potassium barium antimonide KBaSb (F-43m, cubic); WC (remark: without LO-TO splitting); maximum zone-center phonon frequency (no LO-TO splitting): 117 cm-1
tin platinum oxide SnPtO4 (I4_1md, tetragonal); MACE-MPA-0 (machine-learned potential) (remark: without LO-TO splitting); maximum zone-center phonon frequency (no LO-TO splitting): 697 cm-1
molybdenum hafnium carbide MoHf2C3 (P3m1, trigonal); PET-OMat-S (machine-learned potential) (remark: without LO-TO splitting); maximum zone-center phonon frequency (no LO-TO splitting): 652 cm-1
intermetallic ZnLaSn (P4/nmm, tetragonal); MACE-MPA-0 (machine-learned potential) (remark: without LO-TO splitting); maximum zone-center phonon frequency (no LO-TO splitting): 153 cm-1